Calculated properties

DFT (r2SCAN) gives the recoil ejection of ZrCl3 from the surface of m-ZrO2(-111) surface, modified from bare by replacing O with 2 Cl (5.3 nm⁻²) (surface-normal impulse toward the vacuum on all of ZrCl3, linked to the slab by 3 Zr–Cl bonds, its Zr located 1.59 Å below the uppermost atom, 1.33 nm² cell at 0 K) a mean length of its Zr-Cl bonds to the surface before the kick of 2.69 angstrom, a ⟨d(Zr-Cl)⟩ within the group before the kick of 2.34 angstrom, a sum of Bader charges over the group's atoms prior to recoil of 0.63 e, a pre-kick Bader charge of the kicked Zr of 2.38 e and a mean Bader charge on the bonded Cl neighbors before the kick of -0.68 e.